Computed values

Ag3In4 (I4/mmm, no. 139) | r2SCAN+D3(BJ)-ATM | enthalpy of formation: 0.01 eV/atom